MACE-MPA-0+D3(BJ) (machine-learned potential) run on Na2Li2Cl3Br in P4/mmm (remark: doubtful: the cell and its end members may not have kept one structure) finished: ΔH_mix relative to Li4Cl3Br (Pm-3m) and Na4Cl3Br (Pm-3m) = 28.26 meV per atom